Computed values

| Crystal | Space group | Functional | Result |
|---|---|---|---|
| rhombohedral Ag6SiF12 | #148 | r2SCAN | first moment of the normalized phonon density of states 225 1/cm; equivalent Debye temperature for the first phonon frequency moment 431 K; max. phononic bandgap width 175 1/cm; vibrational energy at 0 K 41.8 meV per atom; constant-volume specific heat capacity at 298 K 0.459 J g⁻¹ K⁻¹ |
| triclinic C8H16Ba2O14 | #2 | r2SCAN+rVV10 | average Ba vibrational frequency ω_av 98 1/cm; average H vibrational frequency ω_av 1693 1/cm; average C vibrational frequency ω_av 924 1/cm; average O vibrational frequency ω_av 429 1/cm |
| monoclinic UMg2Na3Te6 | #12 | r2SCAN+rVV10 | average Na vibrational frequency ω_av 136 1/cm; average Mg vibrational frequency ω_av 166 1/cm; average U vibrational frequency ω_av 97 1/cm; average Te vibrational frequency ω_av 90 1/cm |
| orthorhombic ScCuBaS3 | #63 | r2SCAN | average Ba vibrational frequency ω_av 86 1/cm; average Cu vibrational frequency ω_av 127 1/cm; average Sc vibrational frequency ω_av 194 1/cm; average S vibrational frequency ω_av 236 1/cm |
| orthorhombic ScCuBaSeS2 | #63 | r2SCAN | average Ba vibrational frequency ω_av 82 1/cm; average Cu vibrational frequency ω_av 127 1/cm; average Sc vibrational frequency ω_av 186 1/cm; average Se vibrational frequency ω_av 158 1/cm; average S vibrational frequency ω_av 220 1/cm |
| monoclinic La2P3N7 | #15 | r2SCAN | average La vibrational frequency ω_av 136 1/cm; average P vibrational frequency ω_av 565 1/cm; average N vibrational frequency ω_av 606 1/cm |
| monoclinic Ge2P2S6 | #7 | r2SCAN+rVV10 | average Ge vibrational frequency ω_av 122 1/cm; average P vibrational frequency ω_av 407 1/cm; average S vibrational frequency ω_av 238 1/cm |
| monoclinic platinous nitrate | #14 | r2SCAN+rVV10 | average Pt vibrational frequency ω_av 148 1/cm; average N vibrational frequency ω_av 916 1/cm; average O vibrational frequency ω_av 530 1/cm |
| hexagonal CuTi5Sb3 | #193 | r2SCAN | average Ti vibrational frequency ω_av 216 1/cm; average Cu vibrational frequency ω_av 137 1/cm; average Sb vibrational frequency ω_av 144 1/cm |
| magnesium aluminium oxide spinel | #227 | r2SCAN | average Mg vibrational frequency ω_av 381 1/cm; average Al vibrational frequency ω_av 429 1/cm; average O vibrational frequency ω_av 519 1/cm |
| monoclinic RbAuI4O12 | #5 | r2SCAN | average Rb vibrational frequency ω_av 80 1/cm; average Au vibrational frequency ω_av 150 1/cm; average I vibrational frequency ω_av 187 1/cm; average O vibrational frequency ω_av 413 1/cm |
| ZrIrBi | F-43m | r2SCAN | average Zr vibrational frequency ω_av 178 1/cm; average Ir vibrational frequency ω_av 123 1/cm; average Bi vibrational frequency ω_av 115 1/cm |